Relaxed structures from a DFT study of gaseous Sn(OEt)4; name: tetraethoxotin

They can include metastable forms and fragments. An ion may have rearranged or come apart. Learned potentials proposed many of the starting structures.

The neutral form of Sn(OEt)4 (8 C, 20 H, 4 O and 1 Sn atoms, singlet), relaxed in ωB97X-D3(BJ):
33
pbc="F F F"
Sn -0.003 -0.002 0.001
C -3.04 0.255 -1.269
C -2.583 -1.105 -0.763
O -1.639 -1.004 0.301
H -3.811 0.143 -2.047
H -3.455 0.856 -0.445
H -2.201 0.816 -1.716
H -3.441 -1.67 -0.362
H -2.158 -1.694 -1.595
C 2.737 0.654 -1.723
C 1.422 0.531 -2.478
O 0.507 -0.356 -1.84
H 3.199 -0.335 -1.582
H 2.584 1.107 -0.728
H 3.443 1.298 -2.271
H 1.6 0.12 -3.486
H 0.963 1.528 -2.602
C -1.159 1.985 2.373
C -0.068 2.516 1.455
O -0.114 1.931 0.156
H -2.153 2.134 1.922
H -1.027 0.907 2.567
H -1.135 2.499 3.347
H 0.924 2.351 1.914
H -0.189 3.603 1.31
C 1.467 -2.892 0.619
C 1.225 -1.943 1.784
O 1.233 -0.575 1.384
H 0.65 -2.831 -0.121
H 2.411 -2.648 0.109
H 1.515 -3.936 0.969
H 0.27 -2.191 2.28
H 2.026 -2.052 2.535

The cation of Sn(OEt)4 (8 C, 20 H, 4 O and 1 Sn atoms, charge +1, doublet), relaxed in ωB97X-D3(BJ):
33
pbc="F F F"
Sn -0.048 -0.009 0.412
C -3.047 0.43 -1.178
C -2.463 -0.893 -0.808
O -1.725 -0.984 0.354
H -3.539 0.375 -2.16
H -3.811 0.742 -0.439
H -2.288 1.233 -1.214
H -2.988 -1.828 -1.038
H -0.451 -0.821 -2.016
C 2.583 0.438 -1.743
C 1.267 0.25 -2.457
O 0.384 -0.551 -1.58
H 3.048 -0.528 -1.501
H 2.463 1.032 -0.822
H 3.267 0.996 -2.399
H 1.374 -0.331 -3.383
H 0.758 1.202 -2.661
C -1.008 2.096 2.272
C -0.23 2.772 1.159
O 0.01 1.871 0.057
H -1.979 1.719 1.91
H -0.424 1.262 2.715
H -1.211 2.786 3.105
H 0.74 3.146 1.524
H -0.793 3.621 0.744
C 1.2 -3.019 0.811
C 1.317 -2.069 1.987
O 1.293 -0.681 1.581
H 0.216 -2.928 0.318
H 1.995 -2.832 0.073
H 1.289 -4.061 1.152
H 0.516 -2.245 2.723
H 2.283 -2.191 2.501

The anion of Sn(OEt)4 (8 C, 20 H, 4 O and 1 Sn atoms, charge -1, doublet), relaxed in ωB97X-D3(BJ):
33
pbc="F F F"
Sn -0.753 0.854 -0.557
C -2.229 -2.507 -1.838
C -2.719 -1.059 -1.806
O -2.398 -0.428 -0.599
H -2.529 -3.011 -2.775
H -1.131 -2.52 -1.76
H -2.651 -3.069 -0.988
H -2.292 -0.527 -2.684
H -3.822 -1.042 -1.948
C 2.553 -0.598 -0.362
C 1.773 -0.337 -1.649
O 0.391 -0.523 -1.481
H 2.365 -1.621 0.002
H 2.233 0.109 0.419
H 3.639 -0.475 -0.525
H 2.118 -1.043 -2.435
H 2.006 0.684 -2.005
C 1.699 3.109 1.449
C 0.706 3.344 0.311
O 0.739 2.309 -0.629
H 1.425 2.188 1.986
H 2.719 2.992 1.045
H 1.7 3.955 2.162
H 0.946 4.307 -0.192
H -0.306 3.477 0.754
C -0.461 -1.774 1.911
C -1.115 -0.413 2.138
O -0.473 0.612 1.423
H -0.521 -2.046 0.846
H 0.604 -1.742 2.197
H -0.963 -2.56 2.504
H -2.187 -0.485 1.87
H -1.065 -0.159 3.218

The neutral form of Sn(OEt)3 (6 C, 15 H, 3 O and 1 Sn atoms, doublet), relaxed in ωB97X-D3(BJ):
25
pbc="F F F"
Sn -0.568 -0.059 1.442
C 1.619 -2.022 -0.71
C 1.037 -2.413 0.64
O -0.285 -1.9 0.804
H 0.964 -2.366 -1.526
H 2.616 -2.472 -0.849
H 1.724 -0.928 -0.783
H 1.705 -2.067 1.45
H 0.964 -3.512 0.725
C 1.824 2.205 -0.298
C 1.493 2.059 1.18
O 1.241 0.698 1.521
H 2.695 1.584 -0.56
H 0.967 1.892 -0.915
H 2.06 3.254 -0.541
H 0.631 2.703 1.434
H 2.341 2.398 1.801
C -3.058 -0.611 -0.809
C -2.764 0.826 -0.405
O -1.425 1.022 0.025
H -2.355 -0.946 -1.587
H -4.085 -0.704 -1.198
H -2.958 -1.3 0.047
H -2.913 1.499 -1.267
H -3.472 1.156 0.38

The cation of Sn(OEt)3 (6 C, 15 H, 3 O and 1 Sn atoms, charge +1, singlet), relaxed in ωB97X-D3(BJ):
25
pbc="F F F"
Sn 0.121 0.109 -0.155
C 0.624 -3.07 0.439
C 0.778 -2.612 -0.995
O -0.013 -1.417 -1.265
H 1.026 -2.32 1.146
H 1.195 -3.995 0.609
H -0.432 -3.274 0.676
H 0.387 -3.356 -1.704
H 1.83 -2.408 -1.251
C 2.112 2.541 0.635
C 1.863 1.512 1.717
O 1.486 0.222 1.152
H 2.899 2.204 -0.057
H 1.186 2.763 0.07
H 2.438 3.495 1.077
H 1.079 1.835 2.42
H 2.776 1.296 2.289
C -3.099 0.206 -0.606
C -2.316 1.387 -1.139
O -1.058 1.565 -0.424
H -2.562 -0.745 -0.785
H -4.065 0.119 -1.126
H -3.303 0.322 0.47
H -2.101 1.286 -2.214
H -2.851 2.334 -0.978

The anion of Sn(OEt)3 (6 C, 15 H, 3 O and 1 Sn atoms, charge -1, singlet), relaxed in ωB97X-D3(BJ):
25
pbc="F F F"
Sn -0.829 1.915 -0.616
C 0.868 1.051 2.697
C 1.425 1.011 1.273
O 0.906 2.032 0.473
H 1.328 0.269 3.331
H -0.219 0.881 2.667
H 1.062 2.035 3.157
H 2.533 1.114 1.316
H 1.219 0.006 0.854
C 2.178 0.109 -2.212
C 0.695 -0.254 -2.111
O -0.132 0.864 -2.245
H 2.822 -0.785 -2.115
H 2.44 0.825 -1.417
H 2.387 0.587 -3.184
H 0.52 -0.781 -1.149
H 0.453 -0.99 -2.911
C -2.616 -1.845 0.715
C -2.33 -0.65 -0.193
O -1.395 0.196 0.399
H -3.002 -1.502 1.689
H -1.686 -2.408 0.901
H -3.357 -2.53 0.263
H -3.294 -0.126 -0.4
H -1.978 -1.025 -1.18
